Computed values

Ni2AlSi (P63/mmc) by r2SCAN meta-GGA -> R at λ = 450 nm 45 %, R at λ = 550 nm 50 %, R at λ = 633 nm 49 %, R at λ = 650 nm 49 %
LaCeO2S (P3m1) by r2SCAN meta-GGA -> Ce–O nearest-neighbor distance 2.39 Å, La–O nearest-neighbor distance 2.41 Å, Ce–S nearest-neighbor distance 3.01 Å
WRh$_4$Ir$_2$Pt$_2$ (C2/m, no. 12) by HSE06 hybrid DFT -> calculated band gap 0.00 eV
La$_2$Ni$_5$Ir$_5$ (Pmmm, no. 47) by r2SCAN meta-GGA -> calculated band gap with SOC 0.00 eV
La4IrIn (C2/c) by r2SCAN meta-GGA -> partial DOS of La 5d states at E$_F$ per eV and La atom 0.74, partial DOS of La 4f states at E$_F$ per eV and La atom 0.079, partial DOS of Ir 5d states at E$_F$ per eV and Ir atom 0.19, partial DOS of In 5s states at E$_F$ per eV and In atom 0.029, partial DOS of In 5p states at E$_F$ per eV and In atom 0.40
HfTiIn$_2$ (P4/mmm, no. 123) by r2SCAN meta-GGA -> per-atom electron population of the occupied Hf(5d) states 3.2, DOS-weighted average of E − E$_F$ over occupied Hf 5d states -1.96 eV, per-atom electron population of the occupied Ti(3d) states 2.9, DOS-weighted average of E − E$_F$ over occupied Ti 3d states -1.40 eV, per-atom electron population of the occupied In(5s) states 1.0, DOS-weighted average of E − E$_F$ over occupied In 5s states -6.44 eV
Cu$_5$Au$_5$In$_2$ (C2/m, no. 12) by r2SCAN meta-GGA -> mean Bader basin volume V$_{Bader}$ of Cu 12.0 Å3, mean Bader basin volume V$_{Bader}$ of Au 19.6 Å3, mean Bader basin volume V$_{Bader}$ of In 15.5 Å3
Bi$_3$SbSe$_3$ (P2$_1$/m, no. 11) by r2SCAN+rVV10 -> density of states at the Fermi level with spin-orbit coupling 0.01 per eV per atom
Mo9Se11 (P63/m) by r2SCAN meta-GGA -> small-sphere absorption in water over the 400–700 nm range 9.2 μm²/μm³, small-sphere absorption in water over the 700–1350 nm range 4.6 μm²/μm³
Er$_9$Fe$_{10}$Ge$_{10}$ (Immm, no. 71) by r2SCAN meta-GGA -> partial DOS of Er 5d states at E$_F$ per eV and Er atom 0.47, partial DOS of Fe 3d states at E$_F$ per eV and Fe atom 0.71, partial DOS of Ge 4s states at E$_F$ per eV and Ge atom 0.014, partial DOS of Ge 4p states at E$_F$ per eV and Ge atom 0.17
Rh$_5$PdPt$_6$ (Immm, no. 71) by r2SCAN meta-GGA -> magnetic moment 0.51 Bohr magnetons per atom
MgRu4Si3 (P4/mmm) by r2SCAN meta-GGA -> small-sphere absorption in water over the 400–700 nm range 9.8 μm²/μm³, small-sphere absorption in water over the 700–1350 nm range 15 μm²/μm³
Ba$_2$ThTiS$_6$ (C2/m, no. 12) by HSE06 hybrid DFT -> calculated band gap 1.70 eV
Na4Pm3TbS8 (R-3m) by r2SCAN meta-GGA -> electron effective mass m* 0.63 m_0
SrCa2Zn (Pnma) by r2SCAN meta-GGA -> mean Bader basin volume V$_{Bader}$ of Sr 28.7 Å3, mean Bader basin volume V$_{Bader}$ of Ca 27.7 Å3, mean Bader basin volume V$_{Bader}$ of Zn 65.0 Å3
nickel manganite (NiMn$_2$O$_4$) (P1, no. 1) by HSE06 hybrid DFT -> calculated band gap 1.49 eV
Ca$_3$Au$_8$Ge$_3$ (C2/m, no. 12) by r2SCAN meta-GGA -> plasma frequency 3.91 eV, Fermi velocity v$_F$ (rms) 5.66 ×10⁵ m/s, bulk resistivity × electron mean free path 19.2 ×10⁻¹⁶ Ω m², min. plasma freq. 3.22 eV, maximum plasma energy ħω_p 4.54 eV, electrical resistivity times electron mean free path (ρ·λ) for transport along the best axis 14.4 ×10⁻¹⁶ Ω m²
Ti$_{17}$Al$_{12}$ (I$\bar{4}$3m, no. 217) by r2SCAN meta-GGA -> per-atom electron population of the occupied Ti(3d) states 2.9, DOS-weighted average of E − E$_F$ over occupied Ti 3d states -1.31 eV, per-atom electron population of the occupied Al(3p) states 2.5, DOS-weighted average of E − E$_F$ over occupied Al 3p states -2.98 eV
FeMoSbO$_6$ (P4$_2$nm, no. 102) by r2SCAN+U -> energy above the convex hull 34 meV/atom, density 6.03 g/cm³, SOC-corrected formation energy -1.774 eV atom⁻¹
Ca$_3$Pt$_2$Sn$_7$ (Cmmm, no. 65) by r2SCAN meta-GGA -> average volume per atom 25.6 Å^3/atom
La$_2$Os$_2$Cl (P6$_3$/mmc, no. 194) by r2SCAN+rVV10 -> small-sphere absorption in water over the 400–700 nm range 13 μm²/μm³, small-sphere absorption in water over the 700–1350 nm range 6.8 μm²/μm³
V$_2$OF$_5$ (P1, no. 1) by r2SCAN+U -> energy above the convex hull 0.0 meV/atom, density 3.54 g/cm³
Ti$_3$CoAl$_3$Si$_2$ (P$\bar{6}$2m, no. 189) by r2SCAN meta-GGA -> interband ε$_2$ at 0.5 eV 31, interband ε$_2$ at 0.75 eV 28, interband ε$_2$ at 1 eV 35, interband ε$_2$ at 1.25 eV 35, interband ε$_2$ at 1.5 eV 26, interband ε$_2$ at 2 eV 21
SrMnCl$_5$ (C2/c, no. 15) by HSE06 hybrid DFT -> calculated band gap 2.36 eV